First-principles data

(010) orthorhombic Hf2TiN surface (space group Immm), thickness t = 8.1 Å | HSE06 hybrid DFT | calculated band gap: 0.00 eV
monoclinic AlInB2Sb3As (space group Cm) | r²SCAN+rVV10 | formation energy: 0.21 eV per atom
stannite Cu2CdGeSe4, Hf substituting for Cd, 1 in every 4 substituted | r2SCAN meta-GGA (remark: doubtful: the moment doesn't fit the electron count, so bands are partly filled on this k-mesh) | net spin moment of the cell: 0.727 μB | largest spin moment on one atom: 0.098 μB
LaY5As6 (space group C2/m), neutral As interstitial, 36-atom cell, from the pure elements | GGA-PBEsol | formation energy: 2.90 eV
cubic Sr2RuH6 (space group Fm-3m) | r2SCAN meta-GGA | formation energy: -0.70 eV per atom
cubic ScNbCo4 (space group F-43m), neutral O interstitial, 24-atom supercell | GGA-PBEsol | density of states within about 0.4 eV of the Fermi level: 1.227 states/eV per atom
triclinic Ga10AlInSb8As4 (space group P1) | PET-OMat-S (machine-learned potential) | longitudinal speed of sound in a polycrystal: 4.087 km/s | transverse speed of sound in a polycrystal: 2.383 km/s | elastic Debye temperature: 258.1 K
monoclinic YInCu2Sn2S6 (space group C2) | LAK (remark: doubtful: it includes the strain energy of another functional's geometry) | energy of mixing from YCuSnS3 and InCuSnS3 in the Ama2 structure: 1.704 meV/atom
SrPt4Ga2Al (space group R-3m), Na substituting for Sr, 1 in 4 | r²SCAN+SOC | density of states within about 0.4 eV of the Fermi level: 0.352 states/eV per atom
rhombohedral La2PuB6C3 (space group R-3m) | r2SCAN meta-GGA (remark: not the ground state) | formation energy: -0.52 eV per atom
(11-20) hexagonal Zr3O surface (space group P6322), thickness t = 5.6 Å | HSE06 hybrid DFT | density of states within about 0.2 eV of the Fermi level: 0.485 states/eV per atom
cubic Sc3SnO (space group Pm-3m), neutral Sc vacancy, relative to the pure elements, supercell of 35 atoms | MACE-MPA-0 (machine-learned potential) | formation energy: 0.48 eV
BaAuO2 (space group C2/m) | SevenNet-0 (machine-learned potential) | formation energy: -1.50 eV per atom
V6MoRu (space group P4/mmm), Ti substituting for V (site 1 of 3), 1 in 24 | PET-OMat-S (machine-learned potential) | substitution energy: 0.23 eV
arsenopyrite-type IrN2, Hf substituting for Ir, 1 in every 16 substituted | r2SCAN meta-GGA | lattice constant a: 4.862 Å | lattice constant b: 4.920 Å | lattice constant c: 4.896 Å | mean distance from the doped site to its 6 nearest neighbours: 2.162 Å | change in volume per atom: 1.383 %
triclinic La3AuS6 (space group P-1), Y substituting for La (7-fold site), 1 in every 9 substituted | r2SCAN meta-GGA | substitution energy: 0.36 eV